Calculated properties

Cs2Hg(NO3)2 (space group C2/m)
functional: r2SCAN
electron band mass: 1.80 m₀

CaAgGaF6 (space group P-31c)
functional: r2SCAN
electron band mass: 0.56 m₀

Na2SrMnV2O8 (space group P21/c, No. 14)
functional: r2SCAN+U
electron band mass: 9.60 m₀

Fr3PbHg2F9 (space group P-3m1, No. 164)
functional: r2SCAN
electron band mass: 0.47 m₀